crystal & space group & functional & atomic volume [Å³/atom] \\
\hline
AuAg2Sn & #119 & DFT-r2SCAN & 18.9 \\